Simulation summary

crystal, space group, case, method, remark, result
Hf2Ni4Si4Ti, No. 71, -, r2SCAN, -, lattice constant a 3.817 Å; lattice constant b 6.264 Å; lattice constant c 12.47 Å
ZnSiO3, Pnma, "neutral Si vacancy, 40-atom cell", HSE06, -, net spin moment of the cell 4 μB; largest spin moment on one atom 0.338 μB
AgAl2Au2Mg, No. 164, -, BLYP, doubtful: it includes the strain energy of another functional's geometry, formation energy -0.39 eV per atom
AgCuScY(110) surface, No. 99, slab thickness = 9.5 Å, vdW-DF-cx, -, density of states within about 0.2 eV of the Fermi level 0.865 states/eV per atom
AgSn4, No. 68, -, vdW-DF3-opt2, -, density of states within about 0.4 eV of the Fermi level 0.441 states/eV per atom
Se3Sn2Sr(110) surface, No. 26, slab thickness = 11.3 Å, HSE06, -, calculated smallest direct gap 1.283 eV
AsBa2NZn(010) surface, No. 11, slab thickness = 8.3 Å, BEEF-vdW, -, calculated smallest direct gap 0.638 eV
BaGeLaSn, No. 38, -, PBEsol, -, density of states within about 0.4 eV of the Fermi level 0.777 states/eV per atom
AuZn4Zr, No. 191, "point defect Zn_Zr⁰, 36-atom supercell, referenced to the pure elements", vdW-DF2, doubtful: it includes the strain energy of another functional's geometry, formation energy 1.46 eV
CuNi3O, No. 221, "point defect Ni_Cu⁰, 40-atom supercell, referenced to the pure elements", AM05, doubtful: it includes the strain energy of another functional's geometry, formation energy 0.62 eV
V4Al5, I4/mmm, "(001) surface, 3.5 Å film", r2SCAN, -, density of states within about 0.2 eV of the Fermi level 1.052 states/eV per atom
As3B2In2Sb(010) surface, No. 8, slab thickness = 7.4 Å, PBEsol, -, surface energy 0.41 J/m²
GePdY2(010) surface, No. 38, slab thickness = 11.6 Å, MACE-MPA-0 (machine-learned potential), -, surface energy 1.16 J/m²
Pt5Cu, C2/m, "(110) surface, 5.3 Å film", HSE06, doubtful: it includes the strain energy of another functional's geometry, surface energy 1.99 J/m²
As7NPt4, No. 146, -, r2SCAN, doubtful: it includes the strain energy of another functional's geometry, formation energy -0.32 eV per atom
Ga2SnTi5, No. 69, -, PBEsol, -, density of states within about 0.4 eV of the Fermi level 1.240 states/eV per atom
Nb5Ta2Ti, No. 139, -, rev-vdW-DF2, -, density of states within about 0.4 eV of the Fermi level 1.518 states/eV per atom
ordered NbW0.8Mo0.2, No. 123, -, r2SCAN, -, lattice constant a 3.223 Å; lattice constant c 16.17 Å; density 12.81 g/cm³; mean distance to the nearest neighbour 2.792 Å; shortest distance between two atoms 2.788 Å
AlZnZr2(010) surface, No. 38, slab thickness = 8.4 Å, PBEsol, -, work function 3.41 eV
AuCl6CuRb2(100) surface, No. 139, slab thickness = 7.0 Å, r2SCAN, -, calculated band gap 1.04 eV
AlCoCu2(010) surface, No. 12, slab thickness = 4.0 Å, r2SCAN, -, surface energy 1.99 J/m²
NiAl5, P4/mmm, "(110) surface, 5.9 Å film", HISS, doubtful, density of states within about 0.2 eV of the Fermi level 0.325 states/eV per atom
AsGa2In2N3(11-20) surface, No. 160, slab thickness = 5.3 Å, r²SCAN+D3(BJ)-ATM, doubtful: it includes the strain energy of another functional's geometry, surface energy 1.13 J/m²
AsAu4Ge3Sr2, No. 21, "point defect Ga_Ge (4-fold site), 1 out of 9", PBEsol, -, density of states within about 0.4 eV of the Fermi level 0.380 states/eV per atom